We ran DFT-r2SCAN on IrAsTe (No. 29) and found that its bulk modulus is 151 GPa.

When Na₂Li₂PbO₄ (No. 12) is calculated with DFT-r2SCAN, the energy of formation is -1.6 eV per atom.